Computed values

At the r2SCAN+rVV10//rev-vdW-DF2 level, O2 on (110)-oriented tetragonal MoSi2 with a mixed Mo/Si terminating layer (remark: the same calculation in rev-vdW-DF2 missed its lab check; some starts fell apart, so it may be short-lived) shows an adsorption energy, with more negative values meaning stronger binding of -2.70 eV and a formation energy ΔE_f with respect to gaseous H2O and H2 of 2.27 eV. At the r²SCAN level, an O atom (bonded to 1 In and 2 Zn; 3.29 Å from the defect) at interstitial H (charge +1; as a hydroxyl; nearest metals Zn at 2.6 Å, In at 2.7 Å, Zn at 2.8 Å, In at 2.9 Å and In at 3.2 Å) in amorphous indium zinc oxide with an atomic In:Zn ratio of 5:1 (remark: such values missed their lab check; a learned potential made the glass) shows an oxygen-17 quadrupolar coupling C_Q of 5.32 MHz and an EFG asymmetry parameter η of 0.53.